Computed values

Mg4SeTe3 [R3m] by hybrid DFT (HSE06) (remark: without LO-TO splitting) → top zone-centre optical mode 307 cm-1
LaYO4 [P1], (010) in-plane biaxial strain of +1.5% by DFT (r2SCAN) (remark: without LO-TO splitting) → top zone-centre optical mode 842 cm-1
CaCd3F8 [Pm-3m] by DFT (r2SCAN) → crystal density 5.531 g/cm^3, average nearest-neighbor distance 2.345 Å, a-axis lattice constant 5.417 Å, mean interatomic distance between calcium and its 8 nearest neighbouring atoms 2.349 Å, mean interatomic distance between cadmium and its 8 nearest neighbouring atoms 2.344 Å
MgSiO3 [Ibam] by DD-r2SCANH → calculated E_gap 8.84 eV; vs measured: MgSiO3 (enstatite, Pbca): band gap = 8.8 eV (300 K, normal-incidence specular reflectance)
Nb3Ag2 [I4/mmm] by DFT (PBEsol) → elastic constant C33 233.0 GPa, elastic constant C44 67.12 GPa, ħω_p (directional average) 4.791 eV, ħω_p,ab 5.020 eV, unscreened plasma frequency along c 4.296 eV, orientation-averaged ρλ product 10.75 10⁻¹⁶ Ω m²
Au2GaAlSe4 [I-42m] by rMS-RPBEl → formation energy -0.29 eV per atom
InAl2Sn [Fm-3m] by DFT (PBEsol) (remark: doubtful) → mean density of states in a window of roughly ±0.2 eV centred on EF 0.444 states/eV per atom, Fermi-surface average of vF 12.17 10⁵ m/s
Hf2WRu [P4/mmm] by DFT (r2SCAN) → phonon resistivity ρph perpendicular to c at T = 300 K 10.84 micro-ohm cm, 300 K lattice-scattering resistivity along c 13.46 micro-ohm cm, total EPC strength λ 0.500, electron mean free path at 300 K 7.821 nm
Nb4SiCN2 [Pmm2] by hybrid DFT (HSE06) → calculated E_gap 0.00 eV
NaInZrF6 [P312] by PET-MAD-S 1.6 (machine-learned potential) (remark: without LO-TO splitting) → top zone-centre optical mode 567 cm-1
LaCoO3 [R-3c] by PBEsol+DMFT → largest long-lived d-shell local moment in the paramagnetic state 0.692 μB, highest instantaneous on-site magnetic moment of the d electrons 1.219 μB
Ag2SeO4 [Fddd] by DFT (r2SCAN) → calculated E_gap 0.79 eV
Sr2AuO2I [R-3m] by DFT (PBEsol) → elastic constant C33 82.16 GPa, elastic constant C44 14.16 GPa, Poisson's ratio (Hill) 0.337, speed of sound (longitudinal, polycrystalline) 3.465 km s⁻¹, speed of sound (shear waves, polycrystal) 1.720 km s⁻¹, Debye temperature derived from elastic moduli 198.9 K
CuAgIn2Se2Te2 [P1], +0.75% shear strain between [010] and [100] by TPSSh → calculated minimum direct band gap 0.620 eV
Ta2WMo3 [P4/mmm] by DFT (PBEsol) → B0 264 GPa
In4GaPSb4 [R3m] by DFT (PBEsol) → mean density of states in a window of roughly ±0.2 eV centred on EF 0.044 states/eV per atom, Voigt–Reuss–Hill shear modulus 23.00 GPa, E_VRH 59.38 GPa, elastic constant C11 80.75 GPa, elastic constant C12 31.81 GPa, elastic constant C13 27.61 GPa
ZrNbB4 [Immm] by DFT (PBEsol) → mean density of states in a window of roughly ±0.2 eV centred on EF 0.248 states/eV per atom, Voigt–Reuss–Hill shear modulus 233.0 GPa, E_VRH 545.1 GPa, ħω_p (directional average) 6.692 eV, orientation-averaged ρλ product 9.305 10⁻¹⁶ Ω m², Poisson's ratio (Hill) 0.170
Rb2LiBi [Cmcm] by DFT-LDA → formation energy -0.47 eV per atom
K2RbErI6 [R3] by r2SCAN0 → max. atomic spin moment ms 3.018 μB
BaScMg2In2 [P-3m1] by hybrid DFT (HSE06) → formation energy -0.35 eV per atom
LiNaAl2S4 [I-4] by DFT (PBEsol) → V/N 21.1 Å3/atom
Ga5PSb4 [R3m] by DFT (PBEsol) (remark: without LO-TO splitting) → top zone-centre optical mode 338 cm-1
CaY2P [R-3m] by hybrid DFT (HSE06) → calculated E_gap 0.00 eV
PbSn2ZnS4 [Cm] by PBEsol+U → calculated E_gap 1.02 eV